Computed values

an O vacancy with added S near the interface of amorphous HfO2 on amorphous In2O3, 2.4 Å into the amorphous In2O3 from interface 1 by HSE06 hybrid DFT (remark: one site in one model; a metastable level; the glass itself may hold the carrier; the passivant doesn't stay bonded at the defect; includes a wider rearrangement of the stack; this method missed its lab check) -> (+5/+4) charge transition level above the VBM of amorphous In2O3 1.36 eV